When the gas-phase reaction Te(OiPr)2 + H2O → Te(OH)(OiPr) + iPrOH is calculated with CCSD(T)//PBE0-D3(BJ) (remark: not checked against measurements; the barrier from the reactants' complex may be much higher), the activation enthalpy at 298 K (one step, from separated reactants) is 64.0 kJ/mol.

When the gas-phase reaction Al(N(CH3)2)2(hfac) → AlH(N(CH3)2)(hfac) + CH3NCH2 (hfac: hexafluoroacetylacetonate) is calculated with rev-vdW-DF2//PBE0-D3(BJ) (remark: the same calculation in ωB97M-V missed its lab check on main-group barriers), the activation enthalpy at 298 K (one step) is 202.8 kJ/mol.

When the gas-phase reaction Sn(OMe)4 + H2S → Sn(OMe)3(SH) + MeOH is calculated with r2SCAN-D4//PBE0-D3(BJ) (remark: not checked against measurements; the reactants first form a complex; the barrier from the reactants' complex may be much higher), the activation enthalpy at 298 K (one step, from separated reactants) is -23.6 kJ/mol.

We ran PBE0-D3(BJ) on the gas-phase reaction BiCl3 + H2O → BiCl2(OH) + HCl (remark: not checked against measurements; the saddle lies below the separated products; the barrier from the reactants' complex may be much higher) and found that its activation enthalpy at 298 K (one step, from separated reactants) is 32.0 kJ/mol and its activation entropy at 298 K and 1 bar (one step, from separated reactants) is -138 J/(mol K).

When the gas-phase reaction ZnMe(tBu) → ZnHMe + Me2C=CH2 is calculated with ωB97M-V//PBE0-D3(BJ) (remark: not checked against measurements), the activation enthalpy at 298 K (one step) is 195.9 kJ/mol, the Gibbs energy of activation at 298 K and 1 bar (one step) is 193 kJ/mol, the Gibbs energy of activation at 500 K and 1 bar (one step) is 191 kJ/mol and the Gibbs energy of activation at 700 K and 1 bar (one step) is 189 kJ/mol.

We ran r2SCAN-D4//PBE0-D3(BJ) on the gas-phase reaction SiHMe(OEt)2 → Si(OEt)2 + CH4 (remark: the same calculation in ωB97M-V missed its lab check) and found that its activation enthalpy at 298 K (one step) is 334.8 kJ/mol.

We ran ωB97M(2)//PBE0-D3(BJ) on the gas-phase reaction Si(iBu)4 → SiH(iBu)3 + Me2C=CH2 (remark: not checked against measurements) and found that its activation enthalpy at 298 K (one step) is 334.3 kJ/mol.

We ran ωB97M(2)//PBE0-D3(BJ) on the gas-phase reaction SiH3Br → SiHBr + H2 (remark: the same calculation in ωB97M-V missed its lab check on main-group barriers) and found that its activation enthalpy at 298 K (one step) is 266.0 kJ/mol.